Simulation summary

Q: What does r²SCAN+rVV10 give for La2MgBi4 [P-4m2]?
A: The mean Bader atomic volume of lanthanum is 25.1 Å3, the mean Bader atomic volume of magnesium is 8.8 Å3 and the mean Bader atomic volume of bismuth is 42.3 Å3.

Q: What does r²SCAN give for HfTiCu2Ge4 [P4mm]?
A: The mean Bader atomic volume of hafnium is 13.9 Å3, the mean Bader atomic volume of titanium is 10.6 Å3, the mean Bader atomic volume of copper is 12.6 Å3 and the mean Bader atomic volume of germanium is 18.5 Å3.

Q: What does r²SCAN+rVV10 give for Ag2ZnSiTe4 [I-4]?
A: The mean Bader atomic volume of silver is 24.9 Å3, the mean Bader atomic volume of zinc is 16.9 Å3, the mean Bader atomic volume of silicon is 16.6 Å3 and the mean Bader atomic volume of tellurium is 37.9 Å3.

Q: What does r²SCAN give for Y6PtAg5 [Cmmm]?
A: The mean Bader atomic volume of yttrium is 16.7 Å3, the mean Bader atomic volume of platinum is 33.3 Å3 and the mean Bader atomic volume of silver is 29.2 Å3.

Task: estimate the r²SCAN result for Ca2RhIrGe4 [Amm2].
Answer: mean Bader atomic volume of calcium 13.5 Å3, mean Bader atomic volume of rhodium 20.5 Å3, mean Bader atomic volume of iridium 23.4 Å3 and mean Bader atomic volume of germanium 20.3 Å3

Task: estimate the r²SCAN result for MnPa2Se6 [P21/c].
Answer: mean Bader atomic volume of manganese 11.2 Å3, mean Bader atomic volume of protactinium 19.8 Å3 and mean Bader atomic volume of selenium 27.4 Å3

Q: What does r²SCAN+rVV10 give for Rb2CuTaTe4 [Fddd]?
A: The mean Bader atomic volume of rubidium is 30.3 Å3, the mean Bader atomic volume of copper is 16.2 Å3, the mean Bader atomic volume of tantalum is 18.3 Å3 and the mean Bader atomic volume of tellurium is 48.3 Å3.

Q: What does r²SCAN give for BaIrIn [P21/c]?
A: The mean Bader atomic volume of barium is 29.2 Å3, the mean Bader atomic volume of iridium is 30.8 Å3 and the mean Bader atomic volume of indium is 29.7 Å3.

Task: estimate the r²SCAN+rVV10 result for BaYbPBr [R3m].
Answer: mean Bader atomic volume of barium 28.6 Å3, mean Bader atomic volume of ytterbium 18.0 Å3, mean Bader atomic volume of phosphorus 36.2 Å3 and mean Bader atomic volume of bromine 37.6 Å3

Task: estimate the r²SCAN result for Ba6Sr2Pd [Fm-3m].
Answer: mean Bader atomic volume of barium 51.9 Å3, mean Bader atomic volume of strontium 86.3 Å3 and mean Bader atomic volume of palladium 45.5 Å3

Q: What does r²SCAN give for LaMgMnSi2 [I-4m2]?
A: The mean Bader atomic volume of lanthanum is 22.7 Å3, the mean Bader atomic volume of magnesium is 5.9 Å3, the mean Bader atomic volume of manganese is 16.9 Å3 and the mean Bader atomic volume of silicon is 27.1 Å3.

Q: What does r²SCAN+U+rVV10 give for CsTl2MoCl6 [P21/c]?
A: The mean Bader atomic volume of cesium is 38.5 Å3, the mean Bader atomic volume of thallium is 31.8 Å3, the mean Bader atomic volume of molybdenum is 14.1 Å3 and the mean Bader atomic volume of chlorine is 31.0 Å3.

Task: estimate the r²SCAN result for NaAcP2S6 [P-1].
Answer: mean Bader atomic volume of sodium 11.0 Å3, mean Bader atomic volume of actinium 24.3 Å3, mean Bader atomic volume of phosphorus 10.8 Å3 and mean Bader atomic volume of sulfur 32.7 Å3

Task: estimate the r²SCAN result for TmAsS [Pnma].
Answer: mean Bader atomic volume of thulium 14.1 Å3, mean Bader atomic volume of arsenic 21.6 Å3 and mean Bader atomic volume of sulfur 24.0 Å3

Task: estimate the r²SCAN+rVV10 result for C28H16Cu2FeN12 [P-1].
Answer: mean Bader atomic volume of iron 7.6 Å3, mean Bader atomic volume of copper 13.1 Å3, mean Bader atomic volume of carbon 10.6 Å3, mean Bader atomic volume of nitrogen 17.4 Å3 and mean Bader atomic volume of hydrogen 6.1 Å3

Task: estimate the r²SCAN result for Mn2Fe5AlB2 [P4/mbm].
Answer: mean Bader atomic volume of manganese 10.6 Å3, mean Bader atomic volume of iron 12.3 Å3, mean Bader atomic volume of aluminum 5.6 Å3 and mean Bader atomic volume of boron 7.9 Å3

Task: estimate the r²SCAN+rVV10 result for La7SiBi2N2 [I4/mmm].
Answer: mean Bader atomic volume of lanthanum 24.2 Å3, mean Bader atomic volume of silicon 35.2 Å3, mean Bader atomic volume of bismuth 49.7 Å3 and mean Bader atomic volume of nitrogen 14.1 Å3

Task: estimate the r²SCAN result for DyRhGe [Pnma].
Answer: mean Bader atomic volume of dysprosium 16.1 Å3, mean Bader atomic volume of rhodium 20.9 Å3 and mean Bader atomic volume of germanium 18.7 Å3

Task: estimate the r²SCAN+U+rVV10 result for Cs2KCu2Cl6 [C2/m].
Answer: mean Bader atomic volume of cesium 39.0 Å3, mean Bader atomic volume of potassium 20.6 Å3, mean Bader atomic volume of copper 15.4 Å3 and mean Bader atomic volume of chlorine 34.2 Å3

Q: What does r²SCAN give for LaOsGe3 [I4mm]?
A: The mean Bader atomic volume of lanthanum is 21.6 Å3, the mean Bader atomic volume of osmium is 22.7 Å3 and the mean Bader atomic volume of germanium is 18.9 Å3.

Q: What does r²SCAN give for V4Mo3Ru [Pmmm]?
A: The mean Bader atomic volume of vanadium is 10.3 Å3, the mean Bader atomic volume of molybdenum is 17.4 Å3 and the mean Bader atomic volume of ruthenium is 18.7 Å3.

Task: estimate the r²SCAN result for Ti3Nb3Pt2 [R32].
Answer: mean Bader atomic volume of titanium 10.7 Å3, mean Bader atomic volume of niobium 16.6 Å3 and mean Bader atomic volume of platinum 25.3 Å3

Task: estimate the r²SCAN+U result for KLiPuCl5 [C2/c].
Answer: mean Bader atomic volume of potassium 23.1 Å3, mean Bader atomic volume of lithium 3.8 Å3, mean Bader atomic volume of plutonium 20.5 Å3 and mean Bader atomic volume of chlorine 37.2 Å3

Q: What does r²SCAN give for VRh2Pt [P4/mmm]?
A: The mean Bader atomic volume of vanadium is 9.1 Å3, the mean Bader atomic volume of rhodium is 14.7 Å3 and the mean Bader atomic volume of platinum is 17.0 Å3.

Task: estimate the r²SCAN+U result for In3CrO6 [P21/c].
Answer: mean Bader atomic volume of indium 11.6 Å3, mean Bader atomic volume of chromium 7.6 Å3 and mean Bader atomic volume of oxygen 12.0 Å3

Q: What does r²SCAN+rVV10 give for Rb3NaPa3Se8 [R-3m]?
A: The mean Bader atomic volume of rubidium is 29.7 Å3, the mean Bader atomic volume of sodium is 9.6 Å3, the mean Bader atomic volume of protactinium is 21.8 Å3 and the mean Bader atomic volume of selenium is 40.1 Å3.

Q: What does r²SCAN+rVV10 give for Pb2PaBr8 [C2/m]?
A: The mean Bader atomic volume of lead is 25.8 Å3, the mean Bader atomic volume of protactinium is 20.9 Å3 and the mean Bader atomic volume of bromine is 38.6 Å3.

Task: estimate the r²SCAN+rVV10 result for C12H13ClO4 [P-1].
Answer: mean Bader atomic volume of carbon 9.2 Å3, mean Bader atomic volume of hydrogen 6.3 Å3, mean Bader atomic volume of oxygen 14.2 Å3 and mean Bader atomic volume of chlorine 29.9 Å3

Q: What does r²SCAN+U give for Ba3Mn2ZrO9 [P63/mmc]?
A: The mean Bader atomic volume of barium is 21.5 Å3, the mean Bader atomic volume of manganese is 6.7 Å3, the mean Bader atomic volume of zirconium is 9.8 Å3 and the mean Bader atomic volume of oxygen is 12.5 Å3.

Task: estimate the r²SCAN result for Ca2NiPt3Sb4 [P-4m2].
Answer: mean Bader atomic volume of calcium 14.9 Å3, mean Bader atomic volume of nickel 16.5 Å3, mean Bader atomic volume of platinum 26.5 Å3 and mean Bader atomic volume of antimony 23.8 Å3

Task: estimate the r²SCAN+U+rVV10 result for Tl2VCl4 [I4/mmm].
Answer: mean Bader atomic volume of thallium 31.6 Å3, mean Bader atomic volume of vanadium 10.9 Å3 and mean Bader atomic volume of chlorine 28.5 Å3

Task: estimate the r²SCAN+rVV10 result for MgCd4Te5 [R3m].
Answer: mean Bader atomic volume of magnesium 7.7 Å3, mean Bader atomic volume of cadmium 24.6 Å3 and mean Bader atomic volume of tellurium 47.6 Å3